First-principles data

r²SCAN ΔSCF on r²SCAN+rVV10 geometries run on clean α-Al2O3(0001) slab, Cl atom (bonded to Si, and to Al of the surface) of intact adsorbed SiMe3Cl, surface concentration Γ = 0.73 nm⁻² (remark: its lab check passed, but had no case like this; at best metastable, as a reacted form is lower) finished: Cl 2p3/2 core-level binding energy (CLBE, from the surface's pre-adsorption vacuum level, aligned to one measured peak) = 205.98 eV
HSE06 on r²SCAN geometries run on InP (F-43m) at 6.25% Sn occupancy of the In site (1.2×10²¹ Sn atoms per cm³), neutral dopant repeated periodically, cell clamped at the dopant-free r2SCAN+rVV10 lattice, SO coupling ignored (remark: not checked against measurements) finished: spin magnetic moment per dopant atom = 0.51 Bohr magnetons, on-site magnetic moment of tin = 0.09 Bohr magnetons, moment carried by the atoms neighbouring tin = 0.16 Bohr magnetons
LAK + Landauer transport run on the fcc Cu(111) / Al-terminated Cmmm Al2Ti(001) junction, listed from the bottom up, matched at 18:4 surface cells, strained by up to 2.5%, each crystal's close-packed rows turned from the last one's by 2° (remark: the same calculation in r2SCAN missed its lab check on sharp joins of pure metals; an idealized interface) finished: RA = 4.42 fΩ m², mean electron reflection probability for incidence from the lower Cu = 85.9 %, mean backscattering probability for electrons from the upper Al2Ti = 53.3 %, area-normalised Landauer conductance, G/A = 0.1577 ×10¹⁵ S/m²
HISS run on C_Si–H complex near the interface between SiO2 and the polar faces of 4H-SiC, 0.8 Å from the SiO2/4H-SiC(0001) Si-face interface (interface 1), on the 4H-SiC side (remark: one site in one model; a metastable level in HSE06; the passivant doesn't stay bonded at the defect; includes a wider rearrangement of the stack; its depth differs with its charge; the same calculation in HSE06 missed its lab check) finished: ε(+3/+2) − E_VBM, 4H-SiC = 0.98 eV
ωB97M-V without VV10//ωB97X-D3(BJ) run on gaseous AlEt, name: ethylaluminium finished: μ = 0.57 D
r²SCAN with HSE06 band edges run on wurtzite BeO (No. 186), tantalum at the beryllium position finished: highest stable charge q = 3 e
r2SCAN run on amorphous InGaZnO4 (cooled at 270 K/ps), Zn atom (bonded to 4 O; 3.28 Å from the defect) at interstitial H (charge -1; as H on metal; nearest metals In at 1.8 Å, In at 2.8 Å, Zn at 3.1 Å, Ga at 3.1 Å and Zn at 3.3 Å) (remark: such values missed their lab check; a learned potential made the glass; usually not the lowest form at this charge) finished: QCC C_Q for Zn-67 = 21.8 MHz, EFG tensor asymmetry = 0.71
RPBE + a Boltzmann size-effect model run on InPd3 (No. 221), no grain boundaries, completely diffuse surface scattering, orientation average (remark: not checked against measurements; its bulk resistivity comes from a calculation that missed its lab check) finished: resistivity of a 5 nm wide square wire at 295 K = 34.6 uOhm cm, resistivity of a 10 nm wide square wire at 295 K = 23.6 uOhm cm, resistivity of a 20 nm wide square wire at 295 K = 17.8 uOhm cm, resistivity of a 50 nm wide square wire at 295 K = 14.3 uOhm cm
HSE06 ΔSCF on r²SCAN geometries run on Si-I, pair made of a substitutional boron dopant and interstitial carbon, charge -1, atom: Si with 1 B at 2.03 Å and 3 Si at 2.34 to 2.39 Å, 2.0 Å from the defect (remark: such values missed their lab check; one k-point can split like atoms by about 0.3 eV; the frozen core may make Si's shifts 10 to 20% too large) finished: ΔBE(Si 2p) vs. defect-free bulk = -0.59 eV
r²SCAN+rVV10 run on Ta adatom on a free-standing 1H-MoTe2 monolayer containing a single top-layer Te vacancy, adsorbed state reached from the upper face, periodic substrate layer of 62 atoms finished: HOMO energy relative to the vacuum level on the atom's side = -4.40 eV, E_LUMO vs. vacuum level on the side with the atom = -3.83 eV
scalar-relativistic Hartree-Fock run on single gas-phase pair of neutral Cd and Sn atoms, lowest state found, referenced to the free atoms (remark: not checked against measurements) finished: interaction energy at a separation of 0.35 Å = 9072.7 eV, interaction energy at a separation of 0.4 Å = 6287.0 eV, interaction energy at a separation of 0.45 Å = 4564.5 eV, interaction energy at a separation of 0.5 Å = 3408.1 eV, interaction energy at a separation of 0.6 Å = 1947.2 eV, interaction energy at a separation of 0.7 Å = 1126.6 eV
rev-vdW-DF2 run on decomposition of adsorbed Ir(CH2CHCH2)3 to adsorbed Ir(CH2CHCH2)2 and adsorbed CH2CHCH2 on Al/Ir-terminated IrAl(110) (remark: this method puts whole depositions too far uphill; a bond is so stretched that an adsorbate may be little more than its pieces) finished: energy of reaction with all species adsorbed separately = -2.77 eV
rev-vdW-DF2 run on Te(SiMe3)2 adsorbed on bare Cu(111), molecular adsorption, coverage 0.67 nm⁻² (remark: the same calculation in r2SCAN+rVV10 missed its lab check) finished: ΔE_ads (negative means binding) = -1.29 eV
ωB97M-V//ωB97X-D3(BJ) run on gaseous InMe2(NH2), name: amidodimethylindium finished: √⟨r²⟩ of the excess-electron orbital at the anion's equilibrium structure = 2.5 Å
optB86b-vdW run on 2L-ZrSe2 (antiparallel, AbC AcB → AbC BaC sliding), 8 GPa pressure applied perpendicular to the layers, first letter is the lowest site, anion sites in capitals (remark: not checked against measurements; sensitive to the choice of valence shells) finished: line energy of a shear domain wall in the Frenkel-Kontorova model = 1.308 eV/nm, tensile domain-wall energy per unit length in the FK model = 2.058 eV/nm, width of a tensile domain wall in the Frenkel–Kontorova model = 3.21 nm
harmonic transition-state theory on RPBE//rev-vdW-DF2 run on Si2H6* dissociation into SiH3SiH2* and H* on the Si-terminated (112) surface of tetragonal MoSi2 with 7.3 preadsorbed O atoms per nm², 1.24 nm² surface supercell (remark: the layer has a lower arrangement that the search missed; the surface itself rearranges; counts from the reactant's rearranged layer; may include a further rebuilding of the surface; a lower path may have been missed; any barrier to entering the layer is left out) finished: log10 of the reactive sticking coefficient at 300 °C, neglecting site blocking by the layer = -8.6